First-principles data

## SrZnCo(PO₄)₂ (P-1)
r2SCAN+U results
bulk elastic modulus: 89 GPa

## Mo₂Pd₉Cu (P4/mmm)
r²SCAN results
magnetic moment per atom: 0.00 μB/atom

## NbRh₂Zn (Pmmn)
r²SCAN results
V_zz(Nb): 1.50 ×10²¹ V/m²
η of the EFG at Nb: 0.88
absolute value of the nuclear quadrupole coupling constant of niobium: 11.6 MHz
highest zero-field quadrupole resonance frequency of the Nb nuclei: 1.80 MHz
V_zz(Rh): 2.70 ×10²¹ V/m²
η of the EFG at Rh: 0.80

## Sc₅IrPt₂In₂ (P4/mbm)
r²SCAN results
hyperbolic window width: 0.00 eV
avg. Im ε_inter for λ from 800 to 2500 nm: 43